DFT results

crystal; space group; system; method; remark; result
Zr₆CrN₇; R3̄m; neutral chromium-on-zirconium antisite (site 3 of 3), 42-atom cell; r2SCAN+rVV10; doubtful; cell spin magnetic moment 9.687 Bohr magnetons
CaInClBr2; Cmcm; neutral Cl vacancy, 30-atom cell; TASK; -; "cell spin magnetic moment 1 Bohr magnetons; maximum spin magnetic moment on a single atom 0.116 Bohr magnetons"